DFT results

## amorphous Si3N4 surface with 4.3 F atoms and 4.3 NH groups per nm², reaction Ru(EtCp)2 → Ru(EtCp)* + EtCp* (opening one of the surface's Si-N bonds; Ru(EtCp)2 = bis(ethylcyclopentadienyl)ruthenium), simulation cell cross-section 1.16 nm²
optB88-vdW//r2SCAN+rVV10 results
remark: r2SCAN+rVV10 missed its lab check on barriers; its edge-sharing tetrahedra may be unusually reactive; one patch of a glass that a learned potential made; the slab has a lower form
transition-state energy (relative to the separated reactants): 1.70 eV

## bare (100) face of TiN, reaction Hf(MeCp)2Me2 → C14H19Hf* + H* (by C-H scission, on the surface's metal atoms; Hf(MeCp)2Me2 = dimethylbis(methylcyclopentadienyl)hafnium), simulation cell cross-section 1.78 nm²
r2SCAN+rVV10 results
Bader charge of the reacting C atom at the transition state: -0.40 e
Bader charge of the reacting H atom at the transition state: -0.26 e

## a-HfO2 with 6.7 OH groups per nm² after chemisorption of Ru(PhEt)(Et-chd) at a surface O-H site to form O-Ru(PhEt)(Et-chd·H)*, H2 adsorbed, surface cell area 1.19 nm², p = 10 Pa
transition-state theory on optB88-vdW//r2SCAN+rVV10 results
remark: not checked against measurements; one patch of a glass that a learned potential made; the precursor's own reaction is doubtful
log10 of the equilibrium fractional coverage by the intact molecule, ignoring reactions (250 °C): -7.1

## non-crystalline SiO2 with 4.1 surface OH groups per square nanometer, reaction [C4H12NSi]* + Ru(cymene)(chd) → [C4H12NSi]Ru(cymene)* + chd (Ru(cymene)(chd) = (1,3-cyclohexadiene)(p-cymene)ruthenium) at a full inhibitor layer of bis(dimethylamino)dimethylsilane (bound by SiMe2(NMe2)2 + H* → SiC4H12N* + C2H7N; 2.1 per nm²), surface cell area 1.45 nm², p = 10 Pa
transition-state theory on r2SCAN+rVV10 results
remark: not checked against measurements; no saddle was found; one patch of a glass that a learned potential made; the products lie above the transition state; the slab has a lower form; with estimated vibrations
log10 of the reaction probability per collision (250 °C): -27.8